r²SCAN gives Nb2MoIr3Co6 (space group Pmmm) (+1.2% biaxial strain in the (001) plane) (remark: doubtful: the cells may be in different spin or electronic states, so their differences needn't come from the stated change) a magnetic moment of 0.28 Bohr magnetons per atom.